Simulation summary

Formula & System & Method & Remark & Quadrupole coupling C_Q of ¹¹⁵In [MHz] \\
\hline
non-crystalline InGaZnO$_4$ formed by cooling at 3 kelvin per picosecond & In atom (bonded to 6 O; 3.97 Å from the defect) at an O vacancy (charge 0; the missing O was bonded to 1 In, 1 Ga and 2 Zn; nearest metals Ga at 1.5 Å, Zn at 1.5 Å, In at 2.2 Å, Zn at 2.5 Å and Zn at 3.6 Å) & LAK on r2SCAN geometries & such values missed their lab check, which had only other elements; a learned potential made the glass & -294 \\